DFT results

formula & space group & system & theory & remark & result \\
\hline
β-Si3N4(0001) with 6.0 NH2 and 6.0 NH per nm² & - & reaction Si-N-H* + WF6 → Si-N-WF5* + HF (next cycle's ligand exchange; following N-H* + SiCl4 → N-SiCl3* + HCl and then N-SiCl3* + NH3 → N-SiCl2(NH2)* + HCl and then N-SiCl2(NH2)* + NH3 → N-SiCl(NH2)2* + HCl and then N-SiCl(NH2)2* + NH3 → N-Si(NH2)3* + HCl; the grafted Si is bonded to one NH of the surface), 1.50 nm² cell & transition-state theory on rev-vdW-DF2//r²SCAN+rVV10 & r2SCAN+rVV10 missed its lab check on barriers & log10(k/s⁻¹) from the adsorbed state at 300 °C 5.4; log10(k/s⁻¹) from the adsorbed state at 400 °C 6.5 \\
amorphous phase of In-Ga-Zn-O with 1:4:1 cation stoichiometry & - & Zn atom (neighbours O at 1.88, 1.97, 2.01 and 2.09 Å; nearest metal Zn at 2.83 Å), quenched, defect-free, sample ID 4 & HSE06 ΔSCF on r²SCAN geometries & not checked against measurements; a learned potential made the glass & XPS chemical shift ΔE$_b$ of the Zn 2p level relative to its mean in the defect-free film -0.10 eV \\
H interstitial in 3:1:2 (In:Ga:Zn) amorphous In-Ga-Zn oxide & - & structure 2, 168 atoms per cell & HISS + transition-state theory with r²SCAN prefactors & a learned potential made the glass; the activation energy is too high, to judge by measurements & log10 of the diffusion pre-exponential factor D$_0$ in cm²/s, charge state +1, 100 to 400 °C -1.0 \\
YAG (Y3Al5O12) & Ia-3d & Fe on Y's site, with the pure elements as reservoirs & HSE06 hybrid DFT & a hybrid suits this metal reservoir poorly; not checked against measurements & formation energy with the Fermi level at midgap 6.52 eV; thermodynamically stable charge state at E$_F$ = E$_{VBM}$ + E$_g$/2 -1 e; defect formation energy ΔH$_D$,q (q = +2, E$_F$ = E$_V$) 5.61 eV; defect formation energy ΔH$_D$,q (q = +1, E$_F$ = E$_V$) 5.96 eV; defect formation energy ΔH$_D$,q (q = 0, E$_F$ = E$_V$) 6.57 eV; defect formation energy ΔH$_D$,q (q = -1, E$_F$ = E$_V$) 9.66 eV \\
amorphous phase of In-Ga-Zn-O with 1:3:6 cation stoichiometry & - & O atom (neighbours Ga at 1.94 Å (which has 4 O), Zn at 1.96 Å (4 O), Zn at 1.97 Å (4 O), Zn at 2.01 Å (3 O); 2.57 Å from the defect) at an O vacancy (charge +2; the missing O was bonded to 4 Zn; nearest metals Zn at 2.4 Å, Zn at 2.8 Å, Zn at 3.0 Å, Zn at 3.1 Å and Ga at 3.6 Å), 1 eV broadening, energies calibrated against the measured ZnO peak & r²SCAN with a full core hole & not checked against measurements; a learned potential made the glass; includes a lasting rearrangement of the glass & O K-edge XANES peak height (absolute cross section, peak 1 of 4) 1.09 Mb; O K-edge XANES peak height (absolute cross section, 2nd of 4 peaks) 0.98 Mb; oxygen K-edge X-ray absorption cross section at peak 3 of 4 0.97 Mb; peak absorption cross section σ$_{peak}$ at the oxygen K edge (4th peak out of 4) 0.46 Mb \\
elementary step BH$_3$* → BH$_2$* + H* on I-covered Mo(110) with 6.2 preadsorbed I atoms per nm² & - & A = 1.12 nm² & rev-vdW-DF2 & this method missed its lab check on clean surfaces' barriers & forward activation barrier from the adsorbed reactant 0.14 eV; reverse E$_a$ relative to isolated adsorbed products 0.50 eV; ΔE$_a$,app (covered − clean), with gas-phase reference states 0.71 eV \\
formation of MoO(NH$_2$)Cl$_3$* and HCl* from MoO(HCl)(NH$_2$)Cl$_3$* on the Mo/N-terminated (001) facet of β-phase Mo$_2$N & - & - & RPBE//rev-vdW-DF2 & only an estimate, as no saddle converged; the top lies below the separated reactants or products & forward activation barrier from the adsorbed reactant -0.30 eV \\
zero-bias MIM junction of FE HfO$_2$(111) (Pca2_1) with Ru(0001) on both sides & - & 6 cation planes thick, hcp Ru strained to fit the film, abrupt single-domain model, polarization counted from cubic fluorite, with 1/2 O removed and 1/2 F added for each outermost cation at its top interface, polarized away from the top interface & r²SCAN+rVV10 & not checked against measurements & film-center-to-bulk ratio of out-of-plane polarization 113 % \\